Calculated properties

compound & case & method & remark & result \\
\hline
pristine platinum (111) surface & one impact of a neutral 6.8 eV Xe atom, incident at 30° from the normal, on a line that passes 1.18 Å from Pt at the top and 1.58 Å from Pt at the top, slab at 0 K & r²SCAN molecular dynamics & not checked against measurements; one trajectory, not a mean & residual broken-bond count in the slab 0.00 \\
bare m-HfO2(-111) surface & one impact of a neutral 25 eV Ar atom, incident along the normal, aimed at a point 0.1 Å from the highest Hf atom, on a line that passes 1.69 Å from O at the top and 0.10 Å from Hf 0.9 Å below the top, slab at 0 K & RPBE molecular dynamics & not checked against measurements; one trajectory, not a mean & residual broken-bond count in the slab 0.00 \\
pristine tungsten (110) surface & one impact of a neutral 25 eV F atom, incident along the normal, aimed at a point 0.1 Å from the highest W atom, on a line that passes 0.10 Å from W at the top and 1.48 Å from W 2.1 Å below the top, slab at 0 K & r²SCAN molecular dynamics & not checked against measurements; the pseudopotentials make the closest collision's repulsion too high; one trajectory, not a mean & residual broken-bond count in the slab 0.00 \\
bare Si(100), with buckled dimers (p(2×2)) & one impact of a neutral 75 eV Ar atom, incident along the normal, aimed at a point 0.1 Å from the highest Si atom, on a line that passes 0.10 Å from Si at the top and 1.82 Å from Si 1.4 Å below the top, slab at 0 K & r²SCAN molecular dynamics & not checked against measurements; one trajectory, not a mean & number of the slab's bonds left broken (between the atoms that remain, after relaxing) 15; number of new bonds in the slab (between the atoms that remain, after relaxing) 26 \\